DFT results

PBE+D3(BJ) run on Pt2S2SeTe [Cm], -3% uniaxial strain along [010], other dimensions held finished: mean nearest-neighbour distance = 2.463 Å, min. S–1NN distance = 2.391 Å, longest S–neighbour distance in the first coordination sphere = 2.488 Å